DFT results

vdW-DF3-opt1 predicts that ordered Sn0.6Ge0.4S2 (space group P-3m1) (-2.4% (0001) biaxial strain, out-of-plane dimension fixed) has a total energy per atom referenced to zero strain of 14.27 meV per atom and a half-trace of the in-plane stress tensor (compression negative) of -4.601 GPa.

r2SCAN+SOC predicts that intermetallic MgYAuGa (space group F-43m) (-1% uniaxial strain parallel to [110]) has a total energy per atom referenced to zero strain of 0.529 meV per atom and a σ_uniaxial (tensile > 0) of -0.824 GPa.

r2SCAN+D3(BJ) predicts that W2MoS6 (tungsten molybdenum sulfide) (space group Cm) (+1.2% (001) biaxial strain) has a total energy per atom referenced to zero strain of 2.354 meV per atom and a half-trace of the in-plane stress tensor (compression negative) of 1.702 GPa.

r2SCAN+D3(BJ)-ATM predicts that CdHgSTe (space group R3m) (-3.6% (10-10) biaxial strain) has a total energy per atom referenced to zero strain of 15.54 meV per atom and a half-trace of the in-plane stress tensor (compression negative) of -2.333 GPa.

GGA-PBEsol gives BeZn2STe2 (space group P63mc) (+3% (11-20) biaxial strain, out-of-plane dimension fixed) a total energy per atom referenced to zero strain of 17.88 meV per atom and a half-trace of the in-plane stress tensor (compression negative) of 3.893 GPa.

GGA-PBEsol gives SiC (space group P42/mnm) (-3% uniaxial strain parallel to [100]) a total energy per atom referenced to zero strain of 9.128 meV per atom and a σ_uniaxial (tensile > 0) of -8.828 GPa.

PET-OMat-S (machine-learned potential) predicts that intermetallic ZrTa2Rh9 (space group P-3m1) (+2% [11-20] uniaxial strain, lateral dimensions fixed) has a total energy per atom referenced to zero strain of 7.824 meV per atom and a σ_uniaxial (tensile > 0) of 8.094 GPa.

r2SCAN meta-GGA predicts that Sn2HfGeN4 (space group Cm) (+3% uniaxial strain parallel to [010]) has a total energy per atom referenced to zero strain of 7.560 meV per atom and a σ_uniaxial (tensile > 0) of 5.183 GPa.

rVV10 predicts that In2ZrF6 (indium zirconium fluoride) (space group P-3m1) (-2.4% (0001) biaxial strain) has a total energy per atom referenced to zero strain of 2.938 meV per atom and a half-trace of the in-plane stress tensor (compression negative) of -1.136 GPa.

rVV10 predicts that ScZnAlO4 (scandium zinc aluminum oxide) (space group R3m) (-1.2% uniaxial strain parallel to [0001]) has a total energy per atom referenced to zero strain of 1.095 meV per atom and a σ_uniaxial (tensile > 0) of -2.571 GPa.

vdW-DF-C09 gives NaCuHgSnSe4 (space group I-4) (+1.2% biaxial strain in the (110) plane) a total energy per atom referenced to zero strain of 1.625 meV per atom and a half-trace of the in-plane stress tensor (compression negative) of 0.799 GPa.

optB88-vdW predicts that intermetallic Y2PdAg (space group P4/mmm) (-2% (110) biaxial strain) has a total energy per atom referenced to zero strain of 7.130 meV per atom and a half-trace of the in-plane stress tensor (compression negative) of -2.471 GPa.

r2SCAN+SOC predicts that AgHg2GaS4 (space group I-42m) (+1% biaxial strain in the (001) plane) has a total energy per atom referenced to zero strain of 0.714 meV per atom and a half-trace of the in-plane stress tensor (compression negative) of 0.483 GPa.

SevenNet-0 (machine-learned potential) gives intermetallic Sr8RuIr3 (space group Pm-3m) (+2% uniaxial strain parallel to [111]) a total energy per atom referenced to zero strain of 0.587 meV per atom and a σ_uniaxial (tensile > 0) of 0.281 GPa.

GGA-PBEsol predicts that Li3YSc2S3Te3 (space group P31m) (+0.8% (10-10) biaxial strain) has a total energy per atom referenced to zero strain of 0.786 meV per atom and a half-trace of the in-plane stress tensor (compression negative) of 0.651 GPa.

r2SCAN+D3(BJ)-ATM predicts that ordered Cd0.5Mg0.5S (space group Pmn21) (-2.4% uniaxial strain parallel to [001]) has a total energy per atom referenced to zero strain of 1.132 meV per atom and a σ_uniaxial (tensile > 0) of -0.606 GPa.

PBEsol+D3 gives B2AsSb (space group R3m) (+2.4% (0001) biaxial strain) a total energy per atom referenced to zero strain of 15.71 meV per atom and a half-trace of the in-plane stress tensor (compression negative) of 6.664 GPa.

SOGGA gives Mg2CuAlSe4 (magnesium copper aluminum selenide) (space group I-42m) (-3% (100) biaxial strain) a total energy per atom referenced to zero strain of 7.745 meV per atom and a half-trace of the in-plane stress tensor (compression negative) of -1.777 GPa.

PET-OMAD-S (machine-learned potential) gives scheelite-type CaMoO4 (space group I41/a) (+3% uniaxial strain along [110], other dimensions held) a total energy per atom referenced to zero strain of 4.570 meV per atom and a σ_uniaxial (tensile > 0) of 3.603 GPa.

r2SCAN meta-GGA gives AlBiO3 (space group C2/m) (-1% biaxial strain in the (001) plane) a total energy per atom referenced to zero strain of 1.225 meV per atom and a half-trace of the in-plane stress tensor (compression negative) of -1.583 GPa.

PET-OMat-S (machine-learned potential) predicts that InGa3AlN5 (indium gallium aluminum nitride) (space group R3m) (+1.6% (0001) biaxial strain, out-of-plane dimension fixed) has a total energy per atom referenced to zero strain of 7.369 meV per atom and a half-trace of the in-plane stress tensor (compression negative) of 5.766 GPa.

Stillinger-Weber (force field) predicts that CdZnSSe (space group R3m) (-3% uniaxial strain along [0001]) has a total energy per atom referenced to zero strain of 6.993 meV per atom and a σ_uniaxial (tensile > 0) of -3.132 GPa.

PET-OMat-S (machine-learned potential) gives NiPtAg2O4 (space group P2/m) (-3% uniaxial strain along [010]) a total energy per atom referenced to zero strain of 6.394 meV per atom and a σ_uniaxial (tensile > 0) of -5.266 GPa.

GGA-PBEsol gives ordered Si0.5Ge0.5 (space group Fmmm) (-1% (001) biaxial strain) a total energy per atom referenced to zero strain of 1.882 meV per atom and a half-trace of the in-plane stress tensor (compression negative) of -1.371 GPa.